DFT (r2SCAN) run on MoWCr2Ni2 (space group Pmma), 2 + 2 superlattice finished: mean nearest-neighbour (NN) distance of molybdenum for a coordination number of 16 = 2.801 Å